Relaxed structures from a DFT study of CF2 adsorbed on graphite(0001)

They can include metastable forms and reference structures, such as a clean host or a free molecule. Learned potentials proposed many of the starting structures, and made any amorphous part.

A slab (C151F2), relaxed in r2SCAN+rVV10 with the first 100 atoms held:
153
Lattice="12.2736 0 0 -6.1368 10.6293 0 0 0 24" pbc="T T F"
C 0 0 5
C 2.455 0 5
C 4.909 0 5
C 7.364 0 5
C 9.819 0 5
C 0 1.417 5
C 2.455 1.417 5
C 4.909 1.417 5
C 7.364 1.417 5
C 9.819 1.417 5
C -1.227 2.126 5
C 1.227 2.126 5
C 3.682 2.126 5
C 6.137 2.126 5
C 8.591 2.126 5
C -1.227 3.543 5
C 1.227 3.543 5
C 3.682 3.543 5
C 6.137 3.543 5
C 8.591 3.543 5
C -2.455 4.252 5
C 0 4.252 5
C 2.455 4.252 5
C 4.909 4.252 5
C 7.364 4.252 5
C -2.455 5.669 5
C 0 5.669 5
C 2.455 5.669 5
C 4.909 5.669 5
C 7.364 5.669 5
C -3.682 6.378 5
C -1.227 6.378 5
C 1.227 6.378 5
C 3.682 6.378 5
C 6.137 6.378 5
C -3.682 7.795 5
C -1.227 7.795 5
C 1.227 7.795 5
C 3.682 7.795 5
C 6.137 7.795 5
C -4.909 8.503 5
C -2.455 8.503 5
C 0 8.503 5
C 2.455 8.503 5
C 4.909 8.503 5
C -4.909 9.921 5
C -2.455 9.921 5
C 0 9.921 5
C 2.455 9.921 5
C 4.909 9.921 5
C 0 0 8.342
C 2.455 0 8.342
C 4.909 0 8.342
C 7.364 0 8.342
C 9.819 0 8.342
C 1.227 0.709 8.342
C 3.682 0.709 8.342
C 6.137 0.709 8.342
C 8.591 0.709 8.342
C 11.046 0.709 8.342
C -1.227 2.126 8.342
C 1.227 2.126 8.342
C 3.682 2.126 8.342
C 6.137 2.126 8.342
C 8.591 2.126 8.342
C 0 2.834 8.342
C 2.455 2.834 8.342
C 4.909 2.834 8.342
C 7.364 2.834 8.342
C 9.819 2.834 8.342
C -2.455 4.252 8.342
C 0 4.252 8.342
C 2.455 4.252 8.342
C 4.909 4.252 8.342
C 7.364 4.252 8.342
C -1.227 4.96 8.342
C 1.227 4.96 8.342
C 3.682 4.96 8.342
C 6.137 4.96 8.342
C 8.591 4.96 8.342
C -3.682 6.378 8.342
C -1.227 6.378 8.342
C 1.227 6.378 8.342
C 3.682 6.378 8.342
C 6.137 6.378 8.342
C -2.455 7.086 8.342
C 0 7.086 8.342
C 2.455 7.086 8.342
C 4.909 7.086 8.342
C 7.364 7.086 8.342
C -4.909 8.503 8.342
C -2.455 8.503 8.342
C 0 8.503 8.342
C 2.455 8.503 8.342
C 4.909 8.503 8.342
C -3.682 9.212 8.342
C -1.227 9.212 8.342
C 1.227 9.212 8.342
C 3.682 9.212 8.342
C 6.137 9.212 8.342
C 2.403 0.019 11.704
C 4.857 0.019 11.709
C 7.312 0.019 11.705
C 9.766 0.019 11.693
C 12.222 0.019 11.692
C -0.052 1.436 11.7
C 2.402 1.436 11.706
C 4.857 1.436 11.709
C 7.312 1.436 11.707
C 9.767 1.436 11.701
C 1.175 2.144 11.705
C 3.63 2.144 11.708
C 6.085 2.144 11.708
C 8.539 2.144 11.706
C 10.994 2.144 11.703
C -1.28 3.561 11.708
C 1.175 3.562 11.708
C 3.63 3.562 11.708
C 6.085 3.562 11.709
C 8.539 3.562 11.708
C -0.052 4.27 11.709
C 2.402 4.27 11.709
C 4.857 4.27 11.708
C 7.312 4.27 11.709
C 9.767 4.27 11.709
C -2.507 5.687 11.71
C -0.052 5.687 11.71
C 2.402 5.687 11.708
C 4.857 5.687 11.705
C 7.312 5.687 11.707
C -1.28 6.396 11.71
C 1.175 6.396 11.708
C 3.63 6.396 11.704
C 6.085 6.396 11.703
C 8.539 6.396 11.708
C -3.734 7.813 11.706
C -1.28 7.813 11.709
C 1.175 7.813 11.707
C 3.63 7.813 11.697
C 6.085 7.813 11.697
C -2.507 8.522 11.708
C -0.052 8.522 11.709
C 2.402 8.522 11.701
C 4.857 8.521 11.688
C 7.312 8.522 11.7
C -4.962 9.94 11.698
C -2.507 9.939 11.708
C -0.052 9.939 11.708
C 2.403 9.94 11.699
C 4.857 9.939 11.689
F 3.868 9.195 14.747
F 5.936 9.219 14.729
C 4.892 10.005 14.652

A slab (C151F2), relaxed in r2SCAN+rVV10 with the first 100 atoms held:
153
Lattice="12.2736 0 0 -6.1368 10.6293 0 0 0 24" pbc="T T F"
C 0 0 5
C 2.455 0 5
C 4.909 0 5
C 7.364 0 5
C 9.819 0 5
C 0 1.417 5
C 2.455 1.417 5
C 4.909 1.417 5
C 7.364 1.417 5
C 9.819 1.417 5
C -1.227 2.126 5
C 1.227 2.126 5
C 3.682 2.126 5
C 6.137 2.126 5
C 8.591 2.126 5
C -1.227 3.543 5
C 1.227 3.543 5
C 3.682 3.543 5
C 6.137 3.543 5
C 8.591 3.543 5
C -2.455 4.252 5
C 0 4.252 5
C 2.455 4.252 5
C 4.909 4.252 5
C 7.364 4.252 5
C -2.455 5.669 5
C 0 5.669 5
C 2.455 5.669 5
C 4.909 5.669 5
C 7.364 5.669 5
C -3.682 6.378 5
C -1.227 6.378 5
C 1.227 6.378 5
C 3.682 6.378 5
C 6.137 6.378 5
C -3.682 7.795 5
C -1.227 7.795 5
C 1.227 7.795 5
C 3.682 7.795 5
C 6.137 7.795 5
C -4.909 8.503 5
C -2.455 8.503 5
C 0 8.503 5
C 2.455 8.503 5
C 4.909 8.503 5
C -4.909 9.921 5
C -2.455 9.921 5
C 0 9.921 5
C 2.455 9.921 5
C 4.909 9.921 5
C 0 0 8.342
C 2.455 0 8.342
C 4.909 0 8.342
C 7.364 0 8.342
C 9.819 0 8.342
C 1.227 0.709 8.342
C 3.682 0.709 8.342
C 6.137 0.709 8.342
C 8.591 0.709 8.342
C 11.046 0.709 8.342
C -1.227 2.126 8.342
C 1.227 2.126 8.342
C 3.682 2.126 8.342
C 6.137 2.126 8.342
C 8.591 2.126 8.342
C 0 2.834 8.342
C 2.455 2.834 8.342
C 4.909 2.834 8.342
C 7.364 2.834 8.342
C 9.819 2.834 8.342
C -2.455 4.252 8.342
C 0 4.252 8.342
C 2.455 4.252 8.342
C 4.909 4.252 8.342
C 7.364 4.252 8.342
C -1.227 4.96 8.342
C 1.227 4.96 8.342
C 3.682 4.96 8.342
C 6.137 4.96 8.342
C 8.591 4.96 8.342
C -3.682 6.378 8.342
C -1.227 6.378 8.342
C 1.227 6.378 8.342
C 3.682 6.378 8.342
C 6.137 6.378 8.342
C -2.455 7.086 8.342
C 0 7.086 8.342
C 2.455 7.086 8.342
C 4.909 7.086 8.342
C 7.364 7.086 8.342
C -4.909 8.503 8.342
C -2.455 8.503 8.342
C 0 8.503 8.342
C 2.455 8.503 8.342
C 4.909 8.503 8.342
C -3.682 9.212 8.342
C -1.227 9.212 8.342
C 1.227 9.212 8.342
C 3.682 9.212 8.342
C 6.137 9.212 8.342
C 0.077 1.401 11.69
C 2.531 1.4 11.701
C 4.986 1.4 11.708
C 7.441 1.4 11.707
C 9.896 1.4 11.7
C -1.15 2.109 11.697
C 1.304 2.109 11.697
C 3.759 2.109 11.706
C 6.214 2.108 11.709
C 8.669 2.108 11.706
C -1.15 3.526 11.704
C 1.304 3.526 11.704
C 3.759 3.526 11.708
C 6.214 3.526 11.709
C 8.669 3.526 11.707
C -2.378 4.234 11.707
C 0.077 4.234 11.705
C 2.532 4.234 11.707
C 4.986 4.234 11.709
C 7.441 4.234 11.709
C -2.378 5.652 11.708
C 0.077 5.652 11.707
C 2.532 5.652 11.707
C 4.986 5.652 11.707
C 7.441 5.652 11.707
C -3.605 6.36 11.707
C -1.15 6.36 11.707
C 1.304 6.36 11.707
C 3.759 6.36 11.706
C 6.214 6.361 11.706
C -3.605 7.777 11.703
C -1.15 7.778 11.707
C 1.304 7.778 11.706
C 3.759 7.778 11.702
C 6.213 7.778 11.699
C -4.832 8.486 11.697
C -2.378 8.486 11.704
C 0.077 8.486 11.707
C 2.532 8.486 11.703
C 4.986 8.486 11.695
C -4.832 9.903 11.688
C -2.378 9.903 11.704
C 0.077 9.903 11.707
C 2.532 9.903 11.702
C 4.985 9.903 11.688
C -6.06 10.612 11.686
C -3.605 10.612 11.697
C -1.15 10.612 11.707
C 1.304 10.612 11.706
C 3.759 10.612 11.697
C 12.229 0.042 14.642
F 1.172 0.512 14.747
F 6.236 9.374 14.735

A slab (C151F2), relaxed in r2SCAN+rVV10 with the first 100 atoms held:
153
Lattice="12.2736 0 0 -6.1368 10.6293 0 0 0 24" pbc="T T F"
C 0 0 5
C 2.455 0 5
C 4.909 0 5
C 7.364 0 5
C 9.819 0 5
C 0 1.417 5
C 2.455 1.417 5
C 4.909 1.417 5
C 7.364 1.417 5
C 9.819 1.417 5
C -1.227 2.126 5
C 1.227 2.126 5
C 3.682 2.126 5
C 6.137 2.126 5
C 8.591 2.126 5
C -1.227 3.543 5
C 1.227 3.543 5
C 3.682 3.543 5
C 6.137 3.543 5
C 8.591 3.543 5
C -2.455 4.252 5
C 0 4.252 5
C 2.455 4.252 5
C 4.909 4.252 5
C 7.364 4.252 5
C -2.455 5.669 5
C 0 5.669 5
C 2.455 5.669 5
C 4.909 5.669 5
C 7.364 5.669 5
C -3.682 6.378 5
C -1.227 6.378 5
C 1.227 6.378 5
C 3.682 6.378 5
C 6.137 6.378 5
C -3.682 7.795 5
C -1.227 7.795 5
C 1.227 7.795 5
C 3.682 7.795 5
C 6.137 7.795 5
C -4.909 8.503 5
C -2.455 8.503 5
C 0 8.503 5
C 2.455 8.503 5
C 4.909 8.503 5
C -4.909 9.921 5
C -2.455 9.921 5
C 0 9.921 5
C 2.455 9.921 5
C 4.909 9.921 5
C 0 0 8.342
C 2.455 0 8.342
C 4.909 0 8.342
C 7.364 0 8.342
C 9.819 0 8.342
C 1.227 0.709 8.342
C 3.682 0.709 8.342
C 6.137 0.709 8.342
C 8.591 0.709 8.342
C 11.046 0.709 8.342
C -1.227 2.126 8.342
C 1.227 2.126 8.342
C 3.682 2.126 8.342
C 6.137 2.126 8.342
C 8.591 2.126 8.342
C 0 2.834 8.342
C 2.455 2.834 8.342
C 4.909 2.834 8.342
C 7.364 2.834 8.342
C 9.819 2.834 8.342
C -2.455 4.252 8.342
C 0 4.252 8.342
C 2.455 4.252 8.342
C 4.909 4.252 8.342
C 7.364 4.252 8.342
C -1.227 4.96 8.342
C 1.227 4.96 8.342
C 3.682 4.96 8.342
C 6.137 4.96 8.342
C 8.591 4.96 8.342
C -3.682 6.378 8.342
C -1.227 6.378 8.342
C 1.227 6.378 8.342
C 3.682 6.378 8.342
C 6.137 6.378 8.342
C -2.455 7.086 8.342
C 0 7.086 8.342
C 2.455 7.086 8.342
C 4.909 7.086 8.342
C 7.364 7.086 8.342
C -4.909 8.503 8.342
C -2.455 8.503 8.342
C 0 8.503 8.342
C 2.455 8.503 8.342
C 4.909 8.503 8.342
C -3.682 9.212 8.342
C -1.227 9.212 8.342
C 1.227 9.212 8.342
C 3.682 9.212 8.342
C 6.137 9.212 8.342
C 2.391 0.001 11.715
C 4.846 0.001 11.715
C 7.3 0.001 11.715
C 9.755 0.001 11.714
C 12.21 0.001 11.715
C -0.064 1.418 11.711
C 2.391 1.419 11.715
C 4.846 1.419 11.715
C 7.3 1.419 11.712
C 9.755 1.419 11.708
C 1.164 2.127 11.712
C 3.618 2.127 11.715
C 6.073 2.127 11.713
C 8.527 2.127 11.705
C 10.983 2.127 11.704
C -1.29 3.544 11.696
C 1.164 3.544 11.711
C 3.618 3.544 11.716
C 6.073 3.544 11.712
C 8.527 3.544 11.7
C -0.063 4.253 11.704
C 2.391 4.253 11.715
C 4.846 4.253 11.715
C 7.3 4.253 11.707
C 9.755 4.253 11.696
C -2.519 5.671 11.7
C -0.064 5.67 11.708
C 2.391 5.67 11.716
C 4.846 5.67 11.716
C 7.301 5.67 11.71
C -1.291 6.379 11.706
C 1.164 6.379 11.714
C 3.619 6.379 11.717
C 6.074 6.379 11.715
C 8.528 6.379 11.708
C -3.746 7.796 11.713
C -1.291 7.796 11.712
C 1.164 7.796 11.716
C 3.618 7.796 11.717
C 6.073 7.796 11.716
C -2.519 8.505 11.713
C -0.064 8.505 11.715
C 2.391 8.505 11.717
C 4.846 8.505 11.717
C 7.301 8.505 11.715
C -4.973 9.922 11.716
C -2.518 9.922 11.715
C -0.064 9.922 11.716
C 2.391 9.922 11.716
C 4.846 9.922 11.716
F 9.817 2.993 14.748
C 9.691 4.293 14.659
F -1.357 4.744 14.747

A slab (C151F2), relaxed in r2SCAN+rVV10 with the first 100 atoms held:
153
Lattice="12.2736 0 0 -6.1368 10.6293 0 0 0 24" pbc="T T F"
C 0 0 5
C 2.455 0 5
C 4.909 0 5
C 7.364 0 5
C 9.819 0 5
C 0 1.417 5
C 2.455 1.417 5
C 4.909 1.417 5
C 7.364 1.417 5
C 9.819 1.417 5
C -1.227 2.126 5
C 1.227 2.126 5
C 3.682 2.126 5
C 6.137 2.126 5
C 8.591 2.126 5
C -1.227 3.543 5
C 1.227 3.543 5
C 3.682 3.543 5
C 6.137 3.543 5
C 8.591 3.543 5
C -2.455 4.252 5
C 0 4.252 5
C 2.455 4.252 5
C 4.909 4.252 5
C 7.364 4.252 5
C -2.455 5.669 5
C 0 5.669 5
C 2.455 5.669 5
C 4.909 5.669 5
C 7.364 5.669 5
C -3.682 6.378 5
C -1.227 6.378 5
C 1.227 6.378 5
C 3.682 6.378 5
C 6.137 6.378 5
C -3.682 7.795 5
C -1.227 7.795 5
C 1.227 7.795 5
C 3.682 7.795 5
C 6.137 7.795 5
C -4.909 8.503 5
C -2.455 8.503 5
C 0 8.503 5
C 2.455 8.503 5
C 4.909 8.503 5
C -4.909 9.921 5
C -2.455 9.921 5
C 0 9.921 5
C 2.455 9.921 5
C 4.909 9.921 5
C 0 0 8.342
C 2.455 0 8.342
C 4.909 0 8.342
C 7.364 0 8.342
C 9.819 0 8.342
C 1.227 0.709 8.342
C 3.682 0.709 8.342
C 6.137 0.709 8.342
C 8.591 0.709 8.342
C 11.046 0.709 8.342
C -1.227 2.126 8.342
C 1.227 2.126 8.342
C 3.682 2.126 8.342
C 6.137 2.126 8.342
C 8.591 2.126 8.342
C 0 2.834 8.342
C 2.455 2.834 8.342
C 4.909 2.834 8.342
C 7.364 2.834 8.342
C 9.819 2.834 8.342
C -2.455 4.252 8.342
C 0 4.252 8.342
C 2.455 4.252 8.342
C 4.909 4.252 8.342
C 7.364 4.252 8.342
C -1.227 4.96 8.342
C 1.227 4.96 8.342
C 3.682 4.96 8.342
C 6.137 4.96 8.342
C 8.591 4.96 8.342
C -3.682 6.378 8.342
C -1.227 6.378 8.342
C 1.227 6.378 8.342
C 3.682 6.378 8.342
C 6.137 6.378 8.342
C -2.455 7.086 8.342
C 0 7.086 8.342
C 2.455 7.086 8.342
C 4.909 7.086 8.342
C 7.364 7.086 8.342
C -4.909 8.503 8.342
C -2.455 8.503 8.342
C 0 8.503 8.342
C 2.455 8.503 8.342
C 4.909 8.503 8.342
C -3.682 9.212 8.342
C -1.227 9.212 8.342
C 1.227 9.212 8.342
C 3.682 9.212 8.342
C 6.137 9.212 8.342
C 0.063 1.344 11.712
C 2.518 1.343 11.712
C 4.973 1.344 11.711
C 7.428 1.344 11.712
C 9.882 1.344 11.711
C -1.164 2.052 11.71
C 1.291 2.052 11.711
C 3.745 2.052 11.711
C 6.2 2.052 11.711
C 8.655 2.052 11.71
C -1.164 3.47 11.704
C 1.291 3.469 11.708
C 3.746 3.469 11.711
C 6.2 3.47 11.711
C 8.655 3.469 11.707
C -2.392 4.178 11.701
C 0.064 4.178 11.701
C 2.518 4.178 11.709
C 4.973 4.178 11.711
C 7.428 4.178 11.708
C -2.392 5.595 11.694
C 0.064 5.595 11.693
C 2.518 5.595 11.708
C 4.973 5.595 11.712
C 7.428 5.595 11.708
C -3.619 6.304 11.702
C -1.164 6.304 11.691
C 1.291 6.304 11.702
C 3.746 6.304 11.711
C 6.2 6.304 11.711
C -3.618 7.721 11.705
C -1.164 7.722 11.695
C 1.291 7.721 11.705
C 3.746 7.721 11.712
C 6.201 7.721 11.712
C -4.846 8.43 11.71
C -2.391 8.43 11.702
C 0.063 8.43 11.702
C 2.518 8.43 11.711
C 4.973 8.43 11.713
C -4.846 9.847 11.712
C -2.391 9.847 11.708
C 0.063 9.847 11.708
C 2.518 9.847 11.712
C 4.973 9.847 11.713
C -6.073 10.556 11.713
C -3.619 10.556 11.711
C -1.164 10.556 11.709
C 1.291 10.556 11.711
C 3.745 10.556 11.713
F -1.125 5.068 14.739
C -1.278 6.366 14.652
F -0.064 6.843 14.756

A slab (C151F2), relaxed in r2SCAN+rVV10 with the first 100 atoms held:
153
Lattice="12.2736 0 0 -6.1368 10.6293 0 0 0 24" pbc="T T F"
C 0 0 5
C 2.455 0 5
C 4.909 0 5
C 7.364 0 5
C 9.819 0 5
C 0 1.417 5
C 2.455 1.417 5
C 4.909 1.417 5
C 7.364 1.417 5
C 9.819 1.417 5
C -1.227 2.126 5
C 1.227 2.126 5
C 3.682 2.126 5
C 6.137 2.126 5
C 8.591 2.126 5
C -1.227 3.543 5
C 1.227 3.543 5
C 3.682 3.543 5
C 6.137 3.543 5
C 8.591 3.543 5
C -2.455 4.252 5
C 0 4.252 5
C 2.455 4.252 5
C 4.909 4.252 5
C 7.364 4.252 5
C -2.455 5.669 5
C 0 5.669 5
C 2.455 5.669 5
C 4.909 5.669 5
C 7.364 5.669 5
C -3.682 6.378 5
C -1.227 6.378 5
C 1.227 6.378 5
C 3.682 6.378 5
C 6.137 6.378 5
C -3.682 7.795 5
C -1.227 7.795 5
C 1.227 7.795 5
C 3.682 7.795 5
C 6.137 7.795 5
C -4.909 8.503 5
C -2.455 8.503 5
C 0 8.503 5
C 2.455 8.503 5
C 4.909 8.503 5
C -4.909 9.921 5
C -2.455 9.921 5
C 0 9.921 5
C 2.455 9.921 5
C 4.909 9.921 5
C 0 0 8.342
C 2.455 0 8.342
C 4.909 0 8.342
C 7.364 0 8.342
C 9.819 0 8.342
C 1.227 0.709 8.342
C 3.682 0.709 8.342
C 6.137 0.709 8.342
C 8.591 0.709 8.342
C 11.046 0.709 8.342
C -1.227 2.126 8.342
C 1.227 2.126 8.342
C 3.682 2.126 8.342
C 6.137 2.126 8.342
C 8.591 2.126 8.342
C 0 2.834 8.342
C 2.455 2.834 8.342
C 4.909 2.834 8.342
C 7.364 2.834 8.342
C 9.819 2.834 8.342
C -2.455 4.252 8.342
C 0 4.252 8.342
C 2.455 4.252 8.342
C 4.909 4.252 8.342
C 7.364 4.252 8.342
C -1.227 4.96 8.342
C 1.227 4.96 8.342
C 3.682 4.96 8.342
C 6.137 4.96 8.342
C 8.591 4.96 8.342
C -3.682 6.378 8.342
C -1.227 6.378 8.342
C 1.227 6.378 8.342
C 3.682 6.378 8.342
C 6.137 6.378 8.342
C -2.455 7.086 8.342
C 0 7.086 8.342
C 2.455 7.086 8.342
C 4.909 7.086 8.342
C 7.364 7.086 8.342
C -4.909 8.503 8.342
C -2.455 8.503 8.342
C 0 8.503 8.342
C 2.455 8.503 8.342
C 4.909 8.503 8.342
C -3.682 9.212 8.342
C -1.227 9.212 8.342
C 1.227 9.212 8.342
C 3.682 9.212 8.342
C 6.137 9.212 8.342
C 4.998 1.359 11.68
C 7.45 1.358 11.66
C 9.899 1.362 11.745
C 3.771 2.066 11.717
C 6.227 2.067 11.661
C 8.681 2.065 11.68
C -1.141 3.493 11.675
C 1.312 3.486 11.717
C 3.769 3.483 11.689
C 6.225 3.483 11.666
C 8.678 3.485 11.66
C -2.369 4.194 11.651
C 0.086 4.195 11.681
C 2.54 4.193 11.689
C 4.996 4.192 11.673
C 7.452 4.189 11.661
C -2.367 5.608 11.652
C 0.085 5.614 11.662
C 2.54 5.61 11.673
C 4.997 5.61 11.689
C 7.451 5.608 11.68
C -3.595 6.309 11.675
C -1.141 6.317 11.66
C 1.312 6.319 11.667
C 3.768 6.319 11.689
C 6.225 6.316 11.717
C -1.144 7.738 11.681
C 1.31 7.735 11.662
C 3.766 7.737 11.717
C -2.362 8.441 11.745
C 0.087 8.445 11.66
C 2.539 8.444 11.681
C 0.088 9.861 11.652
C 2.533 9.858 11.675
C -1.133 10.574 11.675
C 1.312 10.57 11.651
C 2.55 1.35 11.829
C -1.143 2.079 11.756
C 1.302 2.071 11.829
C -3.593 7.723 11.756
C 6.235 7.732 11.829
C 4.987 8.453 11.829
C -2.357 9.866 11.756
C 3.757 10.566 11.756
C 0.076 1.404 11.903
C -4.812 8.398 11.904
C 4.951 9.848 11.903
C -3.55 10.584 11.904
C -4.744 9.816 12.254
C -6.13 10.616 12.255
C -5.438 10.217 13.509
F 1.246 0.534 14.283
F 6.29 9.269 14.283

A slab (C150), relaxed in r2SCAN+rVV10 with the first 100 atoms held:
150
Lattice="12.2736 0 0 -6.1368 10.6293 0 0 0 24" pbc="T T F"
C 0 0 5
C 2.455 0 5
C 4.909 0 5
C 7.364 0 5
C 9.819 0 5
C 0 1.417 5
C 2.455 1.417 5
C 4.909 1.417 5
C 7.364 1.417 5
C 9.819 1.417 5
C -1.227 2.126 5
C 1.227 2.126 5
C 3.682 2.126 5
C 6.137 2.126 5
C 8.591 2.126 5
C -1.227 3.543 5
C 1.227 3.543 5
C 3.682 3.543 5
C 6.137 3.543 5
C 8.591 3.543 5
C -2.455 4.252 5
C 0 4.252 5
C 2.455 4.252 5
C 4.909 4.252 5
C 7.364 4.252 5
C -2.455 5.669 5
C 0 5.669 5
C 2.455 5.669 5
C 4.909 5.669 5
C 7.364 5.669 5
C -3.682 6.378 5
C -1.227 6.378 5
C 1.227 6.378 5
C 3.682 6.378 5
C 6.137 6.378 5
C -3.682 7.795 5
C -1.227 7.795 5
C 1.227 7.795 5
C 3.682 7.795 5
C 6.137 7.795 5
C -4.909 8.503 5
C -2.455 8.503 5
C 0 8.503 5
C 2.455 8.503 5
C 4.909 8.503 5
C -4.909 9.921 5
C -2.455 9.921 5
C 0 9.921 5
C 2.455 9.921 5
C 4.909 9.921 5
C 0 0 8.342
C 2.455 0 8.342
C 4.909 0 8.342
C 7.364 0 8.342
C 9.819 0 8.342
C 1.227 0.709 8.342
C 3.682 0.709 8.342
C 6.137 0.709 8.342
C 8.591 0.709 8.342
C 11.046 0.709 8.342
C -1.227 2.126 8.342
C 1.227 2.126 8.342
C 3.682 2.126 8.342
C 6.137 2.126 8.342
C 8.591 2.126 8.342
C 0 2.834 8.342
C 2.455 2.834 8.342
C 4.909 2.834 8.342
C 7.364 2.834 8.342
C 9.819 2.834 8.342
C -2.455 4.252 8.342
C 0 4.252 8.342
C 2.455 4.252 8.342
C 4.909 4.252 8.342
C 7.364 4.252 8.342
C -1.227 4.96 8.342
C 1.227 4.96 8.342
C 3.682 4.96 8.342
C 6.137 4.96 8.342
C 8.591 4.96 8.342
C -3.682 6.378 8.342
C -1.227 6.378 8.342
C 1.227 6.378 8.342
C 3.682 6.378 8.342
C 6.137 6.378 8.342
C -2.455 7.086 8.342
C 0 7.086 8.342
C 2.455 7.086 8.342
C 4.909 7.086 8.342
C 7.364 7.086 8.342
C -4.909 8.503 8.342
C -2.455 8.503 8.342
C 0 8.503 8.342
C 2.455 8.503 8.342
C 4.909 8.503 8.342
C -3.682 9.212 8.342
C -1.227 9.212 8.342
C 1.227 9.212 8.342
C 3.682 9.212 8.342
C 6.137 9.212 8.342
C -0.062 1.381 11.705
C 2.392 1.381 11.705
C 4.847 1.381 11.705
C 7.302 1.381 11.705
C 9.757 1.381 11.705
C 1.165 2.09 11.705
C 3.62 2.09 11.705
C 6.075 2.09 11.705
C 8.529 2.09 11.705
C 10.984 2.09 11.705
C -1.29 3.507 11.705
C 1.165 3.507 11.705
C 3.62 3.507 11.705
C 6.075 3.507 11.705
C 8.529 3.507 11.705
C -0.062 4.215 11.705
C 2.392 4.215 11.705
C 4.847 4.215 11.705
C 7.302 4.215 11.705
C 9.757 4.215 11.705
C -2.517 5.633 11.705
C -0.062 5.633 11.705
C 2.392 5.633 11.705
C 4.847 5.633 11.705
C 7.302 5.633 11.705
C -1.29 6.341 11.705
C 1.165 6.341 11.705
C 3.62 6.341 11.705
C 6.075 6.341 11.705
C 8.529 6.341 11.705
C -3.744 7.758 11.705
C -1.29 7.758 11.705
C 1.165 7.758 11.705
C 3.62 7.758 11.705
C 6.075 7.758 11.705
C -2.517 8.467 11.705
C -0.062 8.467 11.705
C 2.392 8.467 11.705
C 4.847 8.467 11.705
C 7.302 8.467 11.705
C -4.972 9.884 11.705
C -2.517 9.884 11.705
C -0.062 9.884 11.705
C 2.392 9.884 11.705
C 4.847 9.884 11.705
C -3.744 10.593 11.705
C -1.29 10.593 11.705
C 1.165 10.593 11.705
C 3.62 10.593 11.705
C 6.075 10.593 11.705
